Simulation summary

Al2PAs [R3m], +2% biaxial strain in the (0001) plane; GW (G0W0 from PBE); calculated E$_g$ 2.03 eV
Al1 O3 Sc1 [P3m1, #156]; HSE06; calculated E$_g$ 5.28 eV